First-principles data

1. NbPdGa2 (space group P4/mmm): r²SCAN volume per atom 15.4 Å^3/atom
2. monoclinic KH<sub>2</sub>At (space group P2<sub>1</sub>/m): r2SCAN+rVV10 electron m* (∥ a) 0.30 m_e, electron effective mass along the b axis 0.44 m_e, conduction-band effective mass normal to the (001) plane 1.1 m_e
3. cubic RuCoTaSc (space group F-43m): r²SCAN calculated VBM–CBM gap 0.00 eV
4. orthorhombic CuRhLaCa (space group Amm2): r²SCAN n(La 5d) per atom summed over filled states 2.3, occupied La 5d band center relative to the Fermi level -2.19 eV, n(La 4f) per atom summed over filled states 0.2, occupied La 4f band center relative to the Fermi level -1.80 eV, n(Rh 4d) per atom summed over filled states 8.6, occupied Rh 4d band center relative to the Fermi level -2.23 eV
5. rhombohedral In<sub>4</sub>Pd<sub>2</sub>IrBa (space group R-3m): r²SCAN spectral position of the reflectivity minimum 460 nm, reflectivity at the dip wavelength 32 %
6. tetragonal InCd<sub>2</sub>CuS<sub>4</sub> (space group I-42m): r²SCAN stiffness coefficient c<sub>11</sub> 80.5 GPa, stiffness coefficient c<sub>12</sub> 57.5 GPa, stiffness coefficient c<sub>13</sub> 58.6 GPa, stiffness coefficient c<sub>33</sub> 85.7 GPa, stiffness coefficient c<sub>44</sub> 30.7 GPa, stiffness coefficient c<sub>66</sub> 31.9 GPa
7. tetragonal Ag<sub>2</sub>Cs<sub>3</sub>I<sub>7</sub> (space group I4/mmm): r2SCAN+rVV10 volume per atom 41.6 Å^3/atom
8. triclinic TiAg<sub>2</sub>BaSe<sub>3</sub>S (space group P1): HSE06 calculated minimum direct band gap 1.34 eV, calculated band-gap energy (incl. SOC) 1.33 eV
9. α-TeO<sub>2</sub>: r²SCAN average partial charge on tellurium by Bader partitioning 2.47 e, average partial charge on oxygen by Bader partitioning -1.24 e
10. tetragonal ZnAuCu (space group I4mm): r²SCAN enthalpy of formation -0.14 eV atom⁻¹
11. cubic ZnAuPd<sub>2</sub> (space group Fm-3m): r²SCAN g(E<sub>F</sub>) 0.25 per eV per atom
12. NbVRh (space group Imma): r²SCAN resistivity–mean free path product along the worst axis 20.0 ×10⁻¹⁶ Ω m²
13. orthorhombic IrY<sub>2</sub>Sb (space group Amm2): r²SCAN real part of the dielectric function at 633 nm 8.7, imaginary part of the dielectric constant at a wavelength of 633 nm 18
14. Ba21Al40 (space group P31m): r²SCAN n(Ba 5p) per atom summed over filled states 5.9, occupied Ba 5p band center relative to the Fermi level -14.01 eV, n(Al 3p) per atom summed over filled states 2.6, occupied Al 3p band center relative to the Fermi level -2.39 eV
15. Sc2HfPt2 (space group P4/mbm): r²SCAN average QTAIM atomic volume of Sc 10.9 Å^3, average QTAIM atomic volume of Hf 19.8 Å^3, average QTAIM atomic volume of Pt 28.1 Å^3
16. tetragonal AgSc<sub>2</sub>YN (space group P4/mmm): r²SCAN Y-4d N(E<sub>F</sub>) per eV per Y atom 0.73, Sc-3d N(E<sub>F</sub>) per eV per Sc atom 0.84, Ag-4d N(E<sub>F</sub>) per eV per Ag atom 0.078, N-2p N(E<sub>F</sub>) per eV per N atom 0.018